Calculated properties

We ran DFT (r2SCAN) on the neutral titanium vacancy (VTi) (site 1 of 4) in Al<sub>2</sub>WTi<sub>4</sub>C<sub>3</sub> (R3m) (40-atom cell) and found that its density of states N(E) averaged over approximately E<sub>F</sub> ± 0.4 eV is 0.340 states/eV per atom.
We ran hybrid DFT (HSE06) on a substitutional silver impurity at the magnesium site (AgMg) in PtScMg (P31m) (1 in 9) and found that its density of states N(E) averaged over approximately E<sub>F</sub> ± 0.4 eV is 0.567 states/eV per atom.
When the neutral silicon vacancy (VSi) (site 5 of 5) in ordered Sn<sub>0.25</sub>Si<sub>1.25</sub>Ge<sub>0.5</sub>C (Pmm2) (48-atom cell) is calculated with hybrid DFT (HSE06), the density of states N(E) averaged over approximately E<sub>F</sub> ± 0.4 eV is 0.063 states/eV per atom.
When the neutral aluminum vacancy (VAl) (site 2 of 3) in AlCu<sub>2</sub>Ti (P4mm) (48-atom cell) is calculated with DFT (PBEsol), the density of states N(E) averaged over approximately E<sub>F</sub> ± 0.4 eV is 0.479 states/eV per atom.
When a substitutional bismuth impurity at the germanium site (BiGe) (next to 5 Ge, 2 Mo and 3 W) in ordered W<sub>0.2</sub>Mo<sub>0.8</sub>Ge<sub>2</sub> (Fmmm) (1 in 30) is calculated with optPBE-vdW, the density of states N(E) averaged over approximately E<sub>F</sub> ± 0.4 eV is 0.273 states/eV per atom.
When a substitutional lead impurity at the aluminum site (PbAl) (site 2 of 3) in Al<sub>3</sub>CuTi<sub>2</sub> (P3m1) (8.33% Pb) is calculated with DFT (PBEsol), the density of states N(E) averaged over approximately E<sub>F</sub> ± 0.4 eV is 0.750 states/eV per atom.
When a substitutional silicon impurity at the germanium site (SiGe) in NiPdGe (P4/nmm) (1 in 8) is calculated with hybrid DFT (HSE06), the density of states N(E) averaged over approximately E<sub>F</sub> ± 0.4 eV is 0.141 states/eV per atom.
When a substitutional lead impurity at the silver site (PbAg) in AgTi<sub>2</sub> (I4/mmm) (1 in 9) is calculated with WC, the density of states N(E) averaged over approximately E<sub>F</sub> ± 0.4 eV is 0.892 states/eV per atom.
We ran DFT (PBEsol) on Y2RhPt5 (Pbam) and found that its density of states N(E) averaged over approximately E<sub>F</sub> ± 0.4 eV is 0.763 states/eV per atom.
We ran DFT (r2SCAN) on NpH<sub>3</sub> (P-3m1) and found that its density of states N(E) averaged over approximately E<sub>F</sub> ± 0.4 eV is 0.362 states/eV per atom and its maximum site-projected spin moment is 3.533 Bohr magnetons.
When the neutral strontium vacancy (VSr) (site 2 of 2) in Cu<sub>4</sub>Sr<sub>3</sub>As<sub>4</sub> (P-3m1) (33-atom cell) is calculated with hybrid DFT (HSE06), the density of states N(E) averaged over approximately E<sub>F</sub> ± 0.4 eV is 0.334 states/eV per atom.
We ran hybrid DFT (HSE06) on the neutral copper vacancy (VCu) in GaCuCa<sub>4</sub> (I422) (24-atom cell) and found that its density of states N(E) averaged over approximately E<sub>F</sub> ± 0.4 eV is 0.688 states/eV per atom.
When a substitutional zirconium impurity at the lutetium site (ZrLu) in InCuLu (P31m) (1 in 9) is calculated with r2SCAN+rVV10, the density of states N(E) averaged over approximately E<sub>F</sub> ± 0.4 eV is 0.360 states/eV per atom.
We ran r2SCAN+rVV10 on neutral nickel on the silver site (NiAg) in AgNiS<sub>4</sub> (P2/c) (24-atom cell) and found that its density of states N(E) averaged over approximately E<sub>F</sub> ± 0.4 eV is 0.482 states/eV per atom.
We ran r2SCAN+SOC on Ti4MoC5 (R-3m) and found that its density of states N(E) averaged over approximately E<sub>F</sub> ± 0.4 eV is 0.247 states/eV per atom.
When a substitutional phosphorus impurity at the carbon site (PC) in Ru<sub>2</sub>La<sub>2</sub>CGe<sub>2</sub> (C2/m) (1 in 4) is calculated with rev-vdW-DF2, the density of states N(E) averaged over approximately E<sub>F</sub> ± 0.4 eV is 0.515 states/eV per atom.
When CoFeSi (Pnma) is calculated with hybrid DFT (HSE06), the density of states N(E) averaged over approximately E<sub>F</sub> ± 0.4 eV is 0.249 states/eV per atom, the spin polarisation of the electronic states near the Fermi level is -17.85 % and the maximum site-projected spin moment is 3.026 Bohr magnetons.
We ran rev-vdW-DF2 on neutral sulfur on the selenium site (SSe) (site 2 of 3) in W<sub>3</sub>TaS<sub>2</sub>Se<sub>6</sub> (P-6m2) (48-atom cell) and found that its density of states N(E) averaged over approximately E<sub>F</sub> ± 0.4 eV is 0.182 states/eV per atom.
We ran BEEF-vdW on a substitutional barium impurity at the cesium site (BaCs) in ordered Cs<sub>0.5</sub>K<sub>0.5</sub>PtO<sub>2</sub> (Pm) (1 in 4) and found that its density of states N(E) averaged over approximately E<sub>F</sub> ± 0.4 eV is 0.534 states/eV per atom.
We ran HSEsol on the neutral silver vacancy (VAg) in Zn<sub>5</sub>Ag<sub>2</sub>Ir (C2/m) (32-atom cell) and found that its density of states N(E) averaged over approximately E<sub>F</sub> ± 0.4 eV is 0.249 states/eV per atom.
When a neutral Co-on-Cr antisite in CrCoB (Fmmm) (36-atom cell) is calculated with DFT (PBEsol), the density of states N(E) averaged over approximately E<sub>F</sub> ± 0.4 eV is 0.954 states/eV per atom, the spin polarisation of the electronic states near the Fermi level is -7.08 %, the net μ<sub>spin</sub> per cell is 10.23 Bohr magnetons and the maximum site-projected spin moment is 0.818 Bohr magnetons.
We ran DFT (r2SCAN) on Ti substituting for Sc in ScIrGa2 (P21/m) (1 in 8) and found that its density of states N(E) averaged over approximately E<sub>F</sub> ± 0.4 eV is 0.533 states/eV per atom.
When the neutral oxygen vacancy (VO) (site 1 of 2) in Zr<sub>8</sub>NO<sub>3</sub> (C2/m) (36-atom cell) is calculated with DFT (PBEsol), the density of states N(E) averaged over approximately E<sub>F</sub> ± 0.4 eV is 0.581 states/eV per atom.
We ran vdW-DF-cx on Al<sub>2</sub>Ni (Fm-3m) and found that its density of states N(E) averaged over approximately E<sub>F</sub> ± 0.4 eV is 0.447 states/eV per atom.